compound, space group, case, theory, remark, highest zone-center phonon [cm⁻¹]
Nb3V2N5, Amm2, -, PET-OMat-S (machine-learned potential), without LO-TO splitting, 614
α-titanium, P6_3/mmc, -, PBE, without LO-TO splitting, 181
ZnSnO3 (zinc metastannate), R32, at 5 GPa, PBEsol, without LO-TO splitting, 666
ZnLa2P2Te, P-6m2, -, PBE, without LO-TO splitting, 417